DFT results

- GaIn₃Te₄ [R-3m]: DFT-PBEsol ΔHf -0.3 eV atom⁻¹
- Al₃Ga₃N₅P [Pm], point defect v_{Ga}⁰ (site 2 of 3), 24-atom host supercell: r²SCAN0 total magnetic moment per cell 1 Bohr magnetons, largest single-site spin moment (m_max) 0.589 Bohr magnetons